Calculated properties

Formula & Case & Theory & Result \\
\hline
isolated neutral N–Y atom pair & energetically most favorable electronic state identified & scalar-relativistic r²SCAN & highest occupied molecular orbital (HOMO) energy at r = 0.45 Å -3.82 eV; highest occupied molecular orbital (HOMO) energy at r = 0.5 Å -3.49 eV; highest occupied molecular orbital (HOMO) energy at r = 0.6 Å -3.10 eV; highest occupied molecular orbital (HOMO) energy at r = 0.7 Å -2.76 eV; highest occupied molecular orbital (HOMO) energy at r = 0.8 Å -2.21 eV; highest occupied molecular orbital (HOMO) energy at r = 0.9 Å -2.76 eV \\
isolated neutral Ca–Cs atom pair & energetically most favorable electronic state identified & scalar-relativistic r²SCAN & highest occupied molecular orbital (HOMO) energy at r = 3.25 Å -2.07 eV; highest occupied molecular orbital (HOMO) energy at r = 3.5 Å -1.92 eV; highest occupied molecular orbital (HOMO) energy at r = 3.75 Å -2.28 eV; highest occupied molecular orbital (HOMO) energy at r = 4 Å -2.31 eV \\
isolated neutral Cl–Hg atom pair & energetically most favorable electronic state identified & scalar-relativistic r²SCAN & highest occupied molecular orbital (HOMO) energy at r = 1.3 Å -4.06 eV; highest occupied molecular orbital (HOMO) energy at r = 1.4 Å -4.25 eV; highest occupied molecular orbital (HOMO) energy at r = 1.5 Å -4.47 eV; highest occupied molecular orbital (HOMO) energy at r = 1.6 Å -4.73 eV; highest occupied molecular orbital (HOMO) energy at r = 1.8 Å -5.28 eV; highest occupied molecular orbital (HOMO) energy at r = 2 Å -5.81 eV \\
isolated neutral Mg–Re atom pair & energetically most favorable electronic state identified & scalar-relativistic r²SCAN & highest occupied molecular orbital (HOMO) energy at r = 2 Å -3.53 eV; highest occupied molecular orbital (HOMO) energy at r = 2.2 Å -4.08 eV; highest occupied molecular orbital (HOMO) energy at r = 2.4 Å -3.72 eV; highest occupied molecular orbital (HOMO) energy at r = 2.6 Å -3.43 eV \\
isolated neutral C–Rb atom pair & energetically most favorable electronic state identified & scalar-relativistic r²SCAN & highest occupied molecular orbital (HOMO) energy at r = 0.9 Å -3.93 eV; highest occupied molecular orbital (HOMO) energy at r = 1 Å -3.90 eV; highest occupied molecular orbital (HOMO) energy at r = 1.1 Å -3.87 eV; highest occupied molecular orbital (HOMO) energy at r = 1.2 Å -3.77 eV; highest occupied molecular orbital (HOMO) energy at r = 1.3 Å -3.60 eV; highest occupied molecular orbital (HOMO) energy at r = 1.4 Å -3.40 eV \\
isolated neutral Y–Pd atom pair & energetically most favorable electronic state identified & scalar-relativistic r²SCAN & highest occupied molecular orbital (HOMO) energy at r = 0.7 Å -3.18 eV; highest occupied molecular orbital (HOMO) energy at r = 0.8 Å -3.08 eV; highest occupied molecular orbital (HOMO) energy at r = 0.9 Å -2.89 eV; highest occupied molecular orbital (HOMO) energy at r = 1 Å -2.89 eV; highest occupied molecular orbital (HOMO) energy at r = 1.1 Å -2.92 eV; highest occupied molecular orbital (HOMO) energy at r = 1.2 Å -2.92 eV \\
isolated neutral Mo–Pt atom pair & energetically most favorable electronic state identified & scalar-relativistic r²SCAN & highest occupied molecular orbital (HOMO) energy at r = 0.35 Å -3.35 eV; highest occupied molecular orbital (HOMO) energy at r = 0.4 Å -3.04 eV; highest occupied molecular orbital (HOMO) energy at r = 0.45 Å -2.58 eV; highest occupied molecular orbital (HOMO) energy at r = 0.5 Å -3.04 eV; highest occupied molecular orbital (HOMO) energy at r = 0.6 Å -3.25 eV; highest occupied molecular orbital (HOMO) energy at r = 0.7 Å -3.95 eV \\
isolated neutral Cs–Ta atom pair & energetically most favorable electronic state identified & scalar-relativistic r²SCAN & highest occupied molecular orbital (HOMO) energy at r = 0.4 Å -5.18 eV; highest occupied molecular orbital (HOMO) energy at r = 0.45 Å -3.76 eV; highest occupied molecular orbital (HOMO) energy at r = 0.5 Å -4.63 eV; highest occupied molecular orbital (HOMO) energy at r = 0.6 Å -4.40 eV; highest occupied molecular orbital (HOMO) energy at r = 0.7 Å -2.63 eV; highest occupied molecular orbital (HOMO) energy at r = 0.8 Å -3.76 eV \\
isolated neutral Ti–Xe atom pair & energetically most favorable electronic state identified & scalar-relativistic r²SCAN & highest occupied molecular orbital (HOMO) energy at r = 2 Å -2.79 eV; highest occupied molecular orbital (HOMO) energy at r = 2.2 Å -2.75 eV; highest occupied molecular orbital (HOMO) energy at r = 2.4 Å -2.73 eV; highest occupied molecular orbital (HOMO) energy at r = 2.6 Å -2.72 eV; highest occupied molecular orbital (HOMO) energy at r = 2.8 Å -2.72 eV; highest occupied molecular orbital (HOMO) energy at r = 3 Å -2.72 eV \\
an isolated pair of neutral P and Ti atoms & lowest electronic state found & scalar-relativistic r²SCAN & highest occupied molecular orbital (HOMO) energy at r = 0.15 Å -6.39 eV; highest occupied molecular orbital (HOMO) energy at r = 0.2 Å -5.73 eV; highest occupied molecular orbital (HOMO) energy at r = 0.25 Å -4.84 eV; highest occupied molecular orbital (HOMO) energy at r = 0.3 Å -3.69 eV; highest occupied molecular orbital (HOMO) energy at r = 0.35 Å -3.43 eV; highest occupied molecular orbital (HOMO) energy at r = 0.4 Å -2.66 eV \\
isolated neutral Y–Tl atom pair & energetically most favorable electronic state identified & scalar-relativistic r²SCAN & highest occupied molecular orbital (HOMO) energy at r = 0.8 Å -4.07 eV; highest occupied molecular orbital (HOMO) energy at r = 0.9 Å -3.97 eV; highest occupied molecular orbital (HOMO) energy at r = 1 Å -3.93 eV; highest occupied molecular orbital (HOMO) energy at r = 1.1 Å -3.86 eV; highest occupied molecular orbital (HOMO) energy at r = 1.2 Å -3.55 eV; highest occupied molecular orbital (HOMO) energy at r = 1.3 Å -3.56 eV \\
an isolated pair of neutral Sr and Sb atoms & lowest electronic state found & scalar-relativistic r²SCAN & highest occupied molecular orbital (HOMO) energy at r = 1.3 Å -2.36 eV; highest occupied molecular orbital (HOMO) energy at r = 1.4 Å -3.32 eV; highest occupied molecular orbital (HOMO) energy at r = 1.5 Å -3.32 eV; highest occupied molecular orbital (HOMO) energy at r = 1.6 Å -3.32 eV; highest occupied molecular orbital (HOMO) energy at r = 1.8 Å -3.38 eV; highest occupied molecular orbital (HOMO) energy at r = 2 Å -3.60 eV \\
isolated neutral N–Br atom pair & energetically most favorable electronic state identified & scalar-relativistic r²SCAN & highest occupied molecular orbital (HOMO) energy at r = 1.5 Å -5.96 eV; highest occupied molecular orbital (HOMO) energy at r = 1.6 Å -6.34 eV \\
pair of neutral As atoms in vacuum & energetically most favorable electronic state identified & scalar-relativistic r²SCAN & highest occupied molecular orbital (HOMO) energy at r = 2 Å -7.00 eV \\
isolated neutral Ni–Xe atom pair & energetically most favorable electronic state identified & scalar-relativistic r²SCAN & highest occupied molecular orbital (HOMO) energy at r = 2.2 Å -3.95 eV; highest occupied molecular orbital (HOMO) energy at r = 2.4 Å -4.17 eV; highest occupied molecular orbital (HOMO) energy at r = 2.6 Å -4.09 eV; highest occupied molecular orbital (HOMO) energy at r = 2.8 Å -4.16 eV \\
isolated neutral B–Tc atom pair & energetically most favorable electronic state identified & scalar-relativistic r²SCAN & highest occupied molecular orbital (HOMO) energy at r = 1.5 Å -5.01 eV \\